Computed values

At the r2SCAN meta-GGA level, MgRh4Zn2Al in P4/mmm shows an electric field gradient Vzz at Mg of 0.06 ×10²¹ V/m², an asymmetry parameter of the electric field gradient at Mg of 0.00, a magnitude of e²qQ/h at the Mg site of 0.304 MHz, a frequency of the uppermost Mg NQR line of 0.091 MHz, an electric field gradient Vzz at Rh of 0.48 ×10²¹ V/m² and an asymmetry parameter of the electric field gradient at Rh of 0.64.
At the r2SCAN meta-GGA level, Mg5Pd4Zn4 in I4/m shows an electric field gradient Vzz at Pd of 2.92 ×10²¹ V/m², an asymmetry parameter of the electric field gradient at Pd of 0.62, a magnitude of e²qQ/h at the Pd site of 46.6 MHz, a frequency of the uppermost Pd NQR line of 13.1 MHz, an electric field gradient Vzz at Zn of 4.67 ×10²¹ V/m² and an asymmetry parameter of the electric field gradient at Zn of 0.51.